Calculated properties

Q: What does r²SCAN give for BaSrLaSc2AlO8 [Pc]?
A: The crystallographic density D_x is 5.20 g/cm^3, the signed distance to the hull of all other phases (positive above) is 17 meV/atom and the E_coh is 6.54 eV/atom.

Q: What does r2SCAN+U+rVV10 give for ZrMnPbO5 [P3m1]?
A: The crystallographic density D_x is 7.56 g/cm^3, the signed distance to the hull of all other phases (positive above) is 97 meV/atom and the D(E_F) is 0.03 per eV per atom.

Task: estimate the GGA-PBEsol result for Co3LiC [Pm-3m].
Answer: crystallographic density D_x 6.54 g/cm^3, signed distance to the hull of all other phases (positive above) 50 meV/atom and D(E_F) 1.05 per eV per atom

Task: estimate the r2SCAN+U result for ZrMnSr2O6 [Fm-3m].
Answer: crystallographic density D_x 5.58 g/cm^3

Task: estimate the r2SCAN+rVV10 result for Sn3Sc2N4 [P3m1].
Answer: crystallographic density D_x 6.15 g/cm^3, signed distance to the hull of all other phases (positive above) 105 meV/atom, E_coh 5.13 eV/atom and D(E_F) 0.11 per eV per atom

Task: estimate the r²SCAN result for TaMnN [P4/nmm].
Answer: crystallographic density D_x 11.94 g/cm^3, signed distance to the hull of all other phases (positive above) 130 meV/atom, E_coh 6.10 eV/atom and D(E_F) 0.47 per eV per atom

Task: estimate the r²SCAN result for Be5BaP4 [I-4m2].
Answer: crystallographic density D_x 3.27 g/cm^3 and E_coh 4.04 eV/atom

Q: What does r²SCAN give for YSr4CsAs4 [P21/c]?
A: The crystallographic density D_x is 4.04 g/cm^3, the signed distance to the hull of all other phases (positive above) is 110 meV/atom and the E_coh is 3.57 eV/atom.

Q: What does r2SCAN+rVV10 give for In2Mg2Te5 [P63/mmc] (nonmagnetic calculation)?
A: The crystallographic density D_x is 5.23 g/cm^3 and the E_coh is 3.07 eV/atom.

Task: estimate the r2SCAN+U result for Sc2NiO4 [Fd-3m].
Answer: crystallographic density D_x 4.23 g/cm^3 and signed distance to the hull of all other phases (positive above) 143 meV/atom

Q: What does r²SCAN give for Ba3P4 [Fdd2]?
A: The crystallographic density D_x is 4.18 g/cm^3, the signed distance to the hull of all other phases (positive above) is -34 meV/atom and the E_coh is 3.98 eV/atom.

Q: What does r2SCAN+rVV10 give for gamma-SeO2?
A: The crystallographic density D_x is 4.42 g/cm^3, the signed distance to the hull of all other phases (positive above) is -193 meV/atom and the E_coh is 3.55 eV/atom.
Experiment gives SeO2 (selenolite, P42/mbc) a density of 4.16 g/cm³ (calculated from X-ray cell).

Q: What does r2SCAN+rVV10 give for RuY2O7 [P-1]?
A: The crystallographic density D_x is 4.56 g/cm^3, the signed distance to the hull of all other phases (positive above) is 187 meV/atom and the E_coh is 5.77 eV/atom.

Q: What does r²SCAN give for TiFe2 [I4/mmm]?
A: The crystallographic density D_x is 6.71 g/cm^3, the signed distance to the hull of all other phases (positive above) is 101 meV/atom, the E_coh is 4.79 eV/atom and the D(E_F) is 0.82 per eV per atom.

Q: What does r2SCAN+rVV10 give for CdGaAsO [P21/c]?
A: The crystallographic density D_x is 6.06 g/cm^3, the signed distance to the hull of all other phases (positive above) is 114 meV/atom, the E_coh is 3.49 eV/atom and the D(E_F) is 0.14 per eV per atom.

Q: What does r2SCAN+U give for CuZnV2O6 [C2/c]?
A: The crystallographic density D_x is 4.48 g/cm^3 and the signed distance to the hull of all other phases (positive above) is 37 meV/atom.

Task: estimate the r²SCAN result for Cr3BO6 [Pnma].
Answer: crystallographic density D_x 4.77 g/cm^3, signed distance to the hull of all other phases (positive above) 20 meV/atom and E_coh 5.83 eV/atom

Task: estimate the r2SCAN+U result for Hf3Fe4O12 [R3m].
Answer: crystallographic density D_x 6.86 g/cm^3

Task: estimate the r2SCAN+rVV10 result for Mg5P2Te2 [Pbam].
Answer: crystallographic density D_x 3.24 g/cm^3, signed distance to the hull of all other phases (positive above) 102 meV/atom and E_coh 3.16 eV/atom

Task: estimate the r2SCAN+rVV10 result for Ga3S7 [Pc].
Answer: crystallographic density D_x 3.07 g/cm^3, signed distance to the hull of all other phases (positive above) 21 meV/atom and E_coh 3.65 eV/atom

Q: What does r2SCAN+rVV10 give for V2TaZrSe6 [P-3c1]?
A: The crystallographic density D_x is 6.77 g/cm^3, the signed distance to the hull of all other phases (positive above) is 43 meV/atom, the E_coh is 5.20 eV/atom and the D(E_F) is 0.44 per eV per atom.

Q: What does r²SCAN give for AgGeF3 [Pbca]?
A: The crystallographic density D_x is 4.63 g/cm^3, the signed distance to the hull of all other phases (positive above) is 30 meV/atom and the E_coh is 3.80 eV/atom.

Q: What does r²SCAN give for Y5N4 [I4/m]?
A: The crystallographic density D_x is 5.57 g/cm^3, the signed distance to the hull of all other phases (positive above) is 27 meV/atom, the E_coh is 6.13 eV/atom and the D(E_F) is 0.20 per eV per atom.

Q: What does r²SCAN give for RuMn3N [Pm-3m]?
A: The crystallographic density D_x is 7.71 g/cm^3, the signed distance to the hull of all other phases (positive above) is 52 meV/atom, the E_coh is 4.46 eV/atom and the D(E_F) is 0.48 per eV per atom.

Task: estimate the r²SCAN result for SnZnCuCrVMg [C2/m].
Answer: crystallographic density D_x 6.46 g/cm^3, signed distance to the hull of all other phases (positive above) 104 meV/atom, E_coh 3.14 eV/atom and D(E_F) 0.18 per eV per atom

Q: What does GGA-PBEsol give for Ni9Ge [P4/mmm]?
A: The crystallographic density D_x is 9.29 g/cm^3, the signed distance to the hull of all other phases (positive above) is 140 meV/atom and the D(E_F) is 1.49 per eV per atom.

Task: estimate the r²SCAN result for Al3YN4 [Cmc21].
Answer: crystallographic density D_x 4.14 g/cm^3, signed distance to the hull of all other phases (positive above) 123 meV/atom and E_coh 5.85 eV/atom

Task: estimate the r²SCAN result for FeSi3 [Cmmm].
Answer: crystallographic density D_x 4.37 g/cm^3, signed distance to the hull of all other phases (positive above) 88 meV/atom, E_coh 4.79 eV/atom and D(E_F) 0.21 per eV per atom

Q: What does r²SCAN give for BeFe3Si2 [P-3m1]?
A: The crystallographic density D_x is 6.60 g/cm^3, the signed distance to the hull of all other phases (positive above) is 44 meV/atom, the E_coh is 4.73 eV/atom and the D(E_F) is 0.65 per eV per atom.

Q: What does r²SCAN give for Ta3LiK2O9 [Cmmm]?
A: The crystallographic density D_x is 6.82 g/cm^3, the signed distance to the hull of all other phases (positive above) is 49 meV/atom and the E_coh is 6.37 eV/atom.

Task: estimate the r²SCAN result for Ba2Sb2Te5 [P21212].
Answer: crystallographic density D_x 5.62 g/cm^3, signed distance to the hull of all other phases (positive above) 16 meV/atom and E_coh 3.28 eV/atom

Task: estimate the r2SCAN+rVV10 result for Au3W2P5 [Pmn21].
Answer: crystallographic density D_x 11.60 g/cm^3, signed distance to the hull of all other phases (positive above) 50 meV/atom, E_coh 4.82 eV/atom and D(E_F) 0.20 per eV per atom